Calculated properties

1. Bi2CeO4Te (space group #123): r²SCAN+U mean Ce Bader volume 15.3 Å3, mean Bi Bader volume 19.6 Å3, mean O Bader volume 12.9 Å3, mean Te Bader volume 36.5 Å3
2. AlNi15Ti4 (space group #123): r2SCAN mean Ti Bader volume 8.8 Å3, mean Ni Bader volume 12.4 Å3, mean Al Bader volume 5.2 Å3
3. C3H10Cl2N2Pt (space group #57): r²SCAN+rVV10 mean N Bader volume 11.1 Å3, mean H Bader volume 5.2 Å3, mean Pt Bader volume 20.7 Å3, mean C Bader volume 8.0 Å3, mean Cl Bader volume 30.1 Å3
4. BaCsSbF6 (space group #143): r2SCAN mean Cs Bader volume 33.0 Å3, mean Ba Bader volume 24.5 Å3, mean Sb Bader volume 16.2 Å3, mean F Bader volume 14.9 Å3